Computed values

## a free-standing (001) film of 6 cation layers cut from polar orthorhombic (Pca21) Hf0.5Zr0.5O2, polar axis c, Hf and Zr in alternate planes, 1×2 cell, with 2 × (OH⁻ added on the positive face and H⁺ added on the negative face), doped with 1 Ca for Hf and 1 O vacancy per 53 Å² cell, dopants in the outermost cation layer at the polarization's negative face
LDA on r²SCAN+rVV10 geometries results
remark: not checked against measurements
solution energy per Ca from rock-salt (B1) CaO, precipitating monoclinic HfO$_{2}$: -1.068 eV per Ca